crystal  space group  system  method  remark  result
gas-phase dissociative electron attachment e⁻ + CoH(iPr-amd) → CoH + iPr-amd⁻  -  iPr-amd: N,N'-diisopropylacetamidinato  B2GP-PLYP-D3(BJ)//ωB97X-D3(BJ)  not checked against measurements; spin-contaminated; an electronic state is unsure  thermochemical threshold energy at 0 K 2.25 eV
amorphous In-Zn oxide (In:Zn = 5:1)  -  In atom (bonded to 6 O; 2.97 Å from the defect) at an O vacancy holding two H (charge +2; as one H on metal and a hydroxyl; the missing O was bonded to 3 In; nearest metals In at 1.9 Å, In at 2.2 Å, In at 2.7 Å, In at 3.1 Å and In at 3.3 Å)  HSE06 on r²SCAN geometries  such values missed their lab check, which had only other elements; a learned potential made the glass  quadrupole coupling C_Q of ¹¹⁵In -390 MHz
aminated monoclinic HfO2(001) with 3.8 bridging NH2 and 3.8 bridging OH per nm²  -  band of the antisymmetric Hf-O stretch of OH bonded to two Hf (mixed with the antisymmetric Hf-N stretch of NH bonded to three Hf; one mode per cell) at the reacting site after the step N-H* + HfCl4 → N-HfCl3* + HCl, 1.1 nm² cell  rev-vdW-DF2  such values missed their lab check in r2SCAN+rVV10; the product may have lower forms; less sure, as it couples to atoms that were held  harmonic wavenumber 593 cm-1
wurtzite GaN  #186  complex of manganese replacing gallium and a nitrogen vacancy defect, net spin 4 μB at charge +3 and 3 μB at charge +2  HSE06  such values missed their lab check  relaxation energy (charge +3, from the geometry of charge +2) 0.78 eV; Huang Rhys factor (charge +3, from the geometry of charge +2) 35; effective phonon energy (charge +3, along the +3/+2 configuration coordinate) 19 meV; relaxation energy (charge +2, from the geometry of charge +3) 0.80 eV; Huang Rhys factor (charge +2, from the geometry of charge +3) 33; effective phonon energy (charge +2, along the +3/+2 configuration coordinate) 21 meV
amorphous In-Ga oxide (In:Ga = 1:5)  -  Ga atom (bonded to 5 O at 1.84 to 2.27 Å), defect-free, quenched sample 5  LAK on r²SCAN geometries  such values missed their lab check; a learned potential made the glass; the sign means little, as η is near 1  quadrupole coupling C_Q of ⁷¹Ga -17.6 MHz
a-InGaZnO4 with 6.9 surface OH sites per nm²  -  band of the antisymmetric C-H stretch of CH3 bonded to Ga (2 modes per cell) at the reacting site after the step O-GaMe2* + H2O → O-GaMe(OH)* + CH4 (earlier: GaMe3 binds at O-H and loses Me as CH4), 1.2 nm² cell  PBEsol  such values missed their lab check in r2SCAN+rVV10; one small patch, and a learned potential made the glass; the product may have lower forms  harmonic wavenumber (intensity-weighted mean) 3068 cm-1
a bilayer of ZrSSe (Se-Zr-S from the bottom) on ZrSe2 in AbC BcA stacking  -  sites lettered from the bottom, anions in capitals, strained to a common lattice  r²SCAN+rVV10  not checked against measurements  energy relative to AbC AbC stacking 27.06 meV per unit cell; interlayer spacing between the facing atomic planes 3.246 Å; electrostatic potential step (vacuum above minus below) 81.9 mV; interlayer shear mode of rigid layers 10.8 cm-1; interlayer breathing mode of rigid layers 31.5 cm-1; electron transfer from the lower layer to the upper 0.17 ×10¹² cm⁻²
polar orthorhombic (Pca21) HfO2 with Y on 3.12% of the cation sites and P on 3.12% of the cation sites  -  stress-free, one quasi-random Hf30YPO64 cell, uniform polarization reversal with the polar and spacer layers swapping roles  HSE06 on r²SCAN+rVV10 geometries  not checked against measurements; may be too low, as this method's own top may lie elsewhere; another path to the same state is lower  switching barrier 39.6 meV per formula unit
bare RuAl(110)  -  ordered monolayer of the thiol C11H22S (R-SH → RS* + ½ H2, R = undec-10-enyl)  optB88-vdW on rev-vdW-DF2 geometries  this kind of calculation missed its lab check; r2SCAN+rVV10's magnetism here may be an artefact  packing density with the lowest energy per molecule (out of 3.19, 3.99 and 5.32) 3.99 molecules/nm²
Ti-doped InGaZnO4 (R3m, 25% of Zn sites substituted, 3.1×10²¹ cm⁻³)  -  crystal with Ga and Zn in separate layers, periodic array of neutral dopants, at the undoped r2SCAN lattice, site symmetry m, no spin-orbit coupling  TASK on r²SCAN geometries  not checked against measurements; another form is close in energy, and other methods may prefer it; one dopant per cell can't show mixed charge states; dopant states pin the Fermi level, so the carrier count is an estimate  number of free electrons per dopant 0.87
tetragonal GeO2  -  iridium replacing germanium, net spin 1 μB at charge 0 and 0 μB at charge -1  HISS  such values missed their lab check  relaxation energy (charge 0, from the geometry of charge -1) 0.81 eV; Huang Rhys factor (charge 0, from the geometry of charge -1) 9.9; effective phonon energy (charge 0, along the 0/-1 configuration coordinate) 78 meV; relaxation energy (charge -1, from the geometry of charge 0) 0.82 eV; Huang Rhys factor (charge -1, from the geometry of charge 0) 9.9; effective phonon energy (charge -1, along the 0/-1 configuration coordinate) 78 meV
hydroxylated alpha-Al2O3 (0001) carrying 15.3 × 10¹⁴ bridging OH/cm²  -  band of the Al-O stretch of OH bonded to two Al (mixed with the bend of OH bonded to two Al; 2 modes per cell) at the reacting site after the step Ru(dmbd)(CO)3 → Ru(dmbd)(CO)2* + CO (dmbd = 2,3-dimethylbutadiene), 1.4 nm² cell  PBEsol  not checked against measurements; the product may have lower forms; less sure, as it couples to atoms that were held  infrared intensity (per cell, field normal to the surface) 42 km/mol